DFT results

1. δ-AuSn, Ti substituting for Sn, 1/16 substitution: PBEsol+DMFT largest screened d-shell local moment in the paramagnetic phase 0.974 Bohr magnetons, largest instantaneous d-shell moment m$_{inst}$ 1.812 Bohr magnetons
2. MoGaO4 in I41md: PBEsol+DMFT largest screened d-shell local moment in the paramagnetic phase 0.878 Bohr magnetons, largest instantaneous d-shell moment m$_{inst}$ 1.657 Bohr magnetons
3. monoclinic Cu$_2$SO$_5$ in C2/m, #12: PBEsol+DMFT largest screened d-shell local moment in the paramagnetic phase 0.915 Bohr magnetons, largest instantaneous d-shell moment m$_{inst}$ 0.962 Bohr magnetons
4. tetragonal MoWB (molybdenum tungsten boride) in P4/mbm, #127: PBEsol+DMFT largest screened d-shell local moment in the paramagnetic phase 0.083 Bohr magnetons, largest instantaneous d-shell moment m$_{inst}$ 1.728 Bohr magnetons, quasiparticle mass renormalisation 1.052
5. tetragonal molybdenum iron boride in P4/mbm, #127: PBEsol+DMFT largest screened d-shell local moment in the paramagnetic phase 1.513 Bohr magnetons, largest instantaneous d-shell moment m$_{inst}$ 2.152 Bohr magnetons
6. monoclinic Ti-Rh-Fe compound TiRh$_2$Fe in C2/m, #12: PBEsol+DMFT largest screened d-shell local moment in the paramagnetic phase 1.915 Bohr magnetons, largest instantaneous d-shell moment m$_{inst}$ 2.417 Bohr magnetons, quasiparticle mass renormalisation 3.145
7. CuZnOS in P3m1: PBEsol+DMFT largest screened d-shell local moment in the paramagnetic phase 0.038 Bohr magnetons, largest instantaneous d-shell moment m$_{inst}$ 0.543 Bohr magnetons, quasiparticle mass renormalisation 1.038
8. hexagonal Ca$_3$MnGa$_3$Ge$_2$ (calcium manganese gallium germanide) in P-62m, #189: PBEsol+DMFT largest screened d-shell local moment in the paramagnetic phase 3.397 Bohr magnetons, largest instantaneous d-shell moment m$_{inst}$ 3.547 Bohr magnetons
9. hexagonal potassium chromite in P6$_3$/mmc, #194, neutral O-site vacancy, supercell of 32 atoms: PBEsol+DMFT (remark: not the ground state) largest screened d-shell local moment in the paramagnetic phase 3.298 Bohr magnetons, largest instantaneous d-shell moment m$_{inst}$ 3.446 Bohr magnetons
10. orthorhombic Ag-Rh-Ni compound AgRh$_3$Ni$_5$ in Fmm2, #42: PBEsol+DMFT largest screened d-shell local moment in the paramagnetic phase 0.350 Bohr magnetons, largest instantaneous d-shell moment m$_{inst}$ 1.267 Bohr magnetons, quasiparticle mass renormalisation 1.838
11. orthorhombic Ti$_3$ZnO (titanium zinc oxide) in Cmcm, #63, neutral Ti-site vacancy (site 1 of 2), supercell of 30 atoms: PBEsol+DMFT largest screened d-shell local moment in the paramagnetic phase 0.218 Bohr magnetons, largest instantaneous d-shell moment m$_{inst}$ 1.655 Bohr magnetons
12. rhombohedral MnBi$_2$GeS$_6$ in R3, #146, neutral Bi-site vacancy (site 1 of 2), supercell of 30 atoms: PBEsol+DMFT (remark: not the ground state; doubtful: the cells may differ in a second way, such as a distortion that only some of them made, so their differences needn't come from the stated change) largest screened d-shell local moment in the paramagnetic phase 4.555 Bohr magnetons, largest instantaneous d-shell moment m$_{inst}$ 4.608 Bohr magnetons
13. Hf4TiV2N7 in R3m, Nb substituting for Hf (site 4 of 4), 25% Nb: PBEsol+DMFT (remark: not the ground state) largest screened d-shell local moment in the paramagnetic phase 1.900 Bohr magnetons, largest instantaneous d-shell moment m$_{inst}$ 2.405 Bohr magnetons
14. tetragonal Ti$_8$N$_4$O in P-4m2, #115, P substituting for N (site 2 of 3), 1/8 substitution: PBEsol+DMFT largest screened d-shell local moment in the paramagnetic phase 0.165 Bohr magnetons, largest instantaneous d-shell moment m$_{inst}$ 1.588 Bohr magnetons
15. monoclinic nickel tungstate in P2/c, #13, Sc substituting for W, 1/4 substitution: PBEsol+DMFT (remark: not the ground state) largest screened d-shell local moment in the paramagnetic phase 1.788 Bohr magnetons, largest instantaneous d-shell moment m$_{inst}$ 1.853 Bohr magnetons
16. Sr3Ni4Sb4 in I-42m: PBEsol+DMFT largest screened d-shell local moment in the paramagnetic phase 0.106 Bohr magnetons, largest instantaneous d-shell moment m$_{inst}$ 0.965 Bohr magnetons
17. B2 CoFe, Be substituting for Co, 1/16 substitution: PBEsol+DMFT largest screened d-shell local moment in the paramagnetic phase 2.397 Bohr magnetons, largest instantaneous d-shell moment m$_{inst}$ 2.669 Bohr magnetons
18. hexagonal Mn-Cu-In compound MnCu$_4$In (10-10) in P6$_3$mc, #186, film 8.4 angstroms in thickness: PBEsol+DMFT largest screened d-shell local moment in the paramagnetic phase 3.838 Bohr magnetons, largest instantaneous d-shell moment m$_{inst}$ 3.918 Bohr magnetons
19. monoclinic Mn$_4$SnO$_8$ (manganese tin oxide) in C2/m, #12: PBEsol+DMFT (remark: not the ground state) largest screened d-shell local moment in the paramagnetic phase 3.911 Bohr magnetons, largest instantaneous d-shell moment m$_{inst}$ 3.991 Bohr magnetons
20. hexagonal Y-Ni-Au-In compound Y$_3$Ni$_2$AuIn$_3$ in P-62m, #189: PBEsol+DMFT largest screened d-shell local moment in the paramagnetic phase 0.050 Bohr magnetons, largest instantaneous d-shell moment m$_{inst}$ 1.008 Bohr magnetons, quasiparticle mass renormalisation 1.094
21. Co3Pd2Ni5 in Cm, neutral Pd vacancy (next to 2 Co, 6 Ni and 5 Pd), 30-atom cell: PBEsol+DMFT largest screened d-shell local moment in the paramagnetic phase 1.514 Bohr magnetons, largest instantaneous d-shell moment m$_{inst}$ 1.857 Bohr magnetons
22. tetragonal Co-Ni-Cu compound CoNiCu$_5$ in I4mm, #107, Al substituting for Ni, 1/5 substitution: PBEsol+DMFT largest screened d-shell local moment in the paramagnetic phase 1.094 Bohr magnetons, largest instantaneous d-shell moment m$_{inst}$ 1.658 Bohr magnetons
23. trigonal CsYMnBr$_6$ (cesium yttrium manganese bromide) in P312, #149: PBEsol+DMFT largest screened d-shell local moment in the paramagnetic phase 4.879 Bohr magnetons, largest instantaneous d-shell moment m$_{inst}$ 4.891 Bohr magnetons
24. orthorhombic ZrTiW$_2$Si$_8$ (zirconium titanium tungsten silicide) in C222, #21, neutral W-site vacancy, supercell of 24 atoms: PBEsol+DMFT largest screened d-shell local moment in the paramagnetic phase 0.052 Bohr magnetons, largest instantaneous d-shell moment m$_{inst}$ 1.642 Bohr magnetons
25. tetragonal TiAlN (titanium aluminum nitride) in I-4m2, #119: PBEsol+DMFT largest screened d-shell local moment in the paramagnetic phase 0.200 Bohr magnetons, largest instantaneous d-shell moment m$_{inst}$ 1.551 Bohr magnetons, quasiparticle mass renormalisation 1.257
26. tetragonal Co-Ni-Ag compound Co$_2$NiAg in I4/mmm, #139: PBEsol+DMFT largest screened d-shell local moment in the paramagnetic phase 1.454 Bohr magnetons, largest instantaneous d-shell moment m$_{inst}$ 1.798 Bohr magnetons, quasiparticle mass renormalisation 5.614
27. tetragonal LaMnNP in P4/nmm, #129, Ba substituting for La, 1/8 substitution: PBEsol+DMFT largest screened d-shell local moment in the paramagnetic phase 1.205 Bohr magnetons, largest instantaneous d-shell moment m$_{inst}$ 2.192 Bohr magnetons
28. Cu4TiSiSe2Te4 in Cm: PBEsol+DMFT largest screened d-shell local moment in the paramagnetic phase 0.069 Bohr magnetons, largest instantaneous d-shell moment m$_{inst}$ 1.552 Bohr magnetons, quasiparticle mass renormalisation 1.021
29. tetragonal TiNbO$_4$ (titanium niobium oxide) in I4$_1$md, #109, (110) slab, film 4.7 angstroms in thickness: PBEsol+DMFT largest screened d-shell local moment in the paramagnetic phase 0.431 Bohr magnetons, largest instantaneous d-shell moment m$_{inst}$ 1.477 Bohr magnetons, quasiparticle mass renormalisation 1.623
30. cubic Sc-Fe-Ga compound ScFe$_4$Ga in F-43m, #216, neutral Fe-site vacancy, supercell of 24 atoms: PBEsol+DMFT largest screened d-shell local moment in the paramagnetic phase 1.564 Bohr magnetons, largest instantaneous d-shell moment m$_{inst}$ 2.270 Bohr magnetons
31. tetragonal Mn-Ni-Zn compound MnNi$_2$Zn in P4/mmm, #123, neutral Mn-site vacancy, supercell of 32 atoms: PBEsol+DMFT largest screened d-shell local moment in the paramagnetic phase 3.603 Bohr magnetons, largest instantaneous d-shell moment m$_{inst}$ 3.731 Bohr magnetons
32. tetragonal Fe-Ni-Ga compound FeNiGa$_2$ in P4/mmm, #123, Zn substituting for Fe, 1/8 substitution: PBEsol+DMFT largest screened d-shell local moment in the paramagnetic phase 0.861 Bohr magnetons, largest instantaneous d-shell moment m$_{inst}$ 1.908 Bohr magnetons